GeBi2Te4, sheet, fixed MnBi2Te4 cell / DFT-PBEsol / valence band maximum below the vacuum level: 5.09 eV
ordered InTe0.25S0.25Se0.5, sheet / DFT-r2SCAN (remark: doubtful) / valence band maximum below the vacuum level: 6.05 eV
Sc2SeTe2, sheet / DFT-HSE06 / valence band maximum below the vacuum level: 5.82 eV
CdSn3O4, sheet / DFT-PBEsol (remark: doubtful) / valence band maximum below the vacuum level: 5.19 eV
ordered In0.5Ga0.5Se, sheet, biaxially strained in plane by +1.5% / DFT-PBEsol (remark: doubtful) / valence band maximum below the vacuum level: 5.96 eV
GeBiSbTe4, sheet / PW91 (remark: doubtful) / valence band maximum below the vacuum level: 5.27 eV
molybdenum trioxide (MoO3), sheet, biaxially strained in plane by +0.8% / DFT-PBE / valence band maximum below the vacuum level: 8.55 eV
MoSeTe, sheet, biaxially strained in plane by +3.6% / DFT (LDA) / valence band maximum below the vacuum level: 5.41 eV
W2MoS5Se, sheet / DFT-PBE (remark: doubtful) / valence band maximum below the vacuum level: 5.79 eV
SnSSe, sheet / DFT-PBE (remark: doubtful) / valence band maximum below the vacuum level: 5.55 eV
HfSnS2Se2, sheet / DFT-HSE06 / valence band maximum below the vacuum level: 6.22 eV
MoSSe, sheet / SCAN (remark: doubtful) / valence band maximum below the vacuum level: 6.26 eV
NiO8Cl2, sheet / PBEsol+U / valence band maximum below the vacuum level: 8.30 eV
WSSe, sheet / DFT-r2SCAN (remark: doubtful) / valence band maximum below the vacuum level: 6.01 eV
In6Se5S, sheet / PBE0@PBE (remark: doubtful) / valence band maximum below the vacuum level: 6.91 eV
Bi2As4Se6Te3, sheet / DFT (LDA) / valence band maximum below the vacuum level: 5.77 eV